DFT results

Ni3IrGe2Si2 (I4mm), -3% strain along [110], no Poisson relaxation by r2SCAN meta-GGA => DOS within ~0.2 eV of EF 0.204 states/eV per atom